First-principles data

With DD-PBE0 on HSE06 geometries, we obtain for a Ta–Mg defect pair (TaZr–MgZr) in baddeleyite (zirconium oxide) (charge 0, spin 1/2, about C1 symmetry, nucleus: Ta with 7 O at 1.87 to 2.29 Å, part of the defect, 4.26 Å from the atom with the most spin) (remark: transition-metal guests' couplings missed their lab check; this charge is never the stable one; the PAW potential made test molecules' isotropic parts too large; the isotropic part lacks core polarization) an A_iso(¹⁸¹Ta) of -0.35 MHz.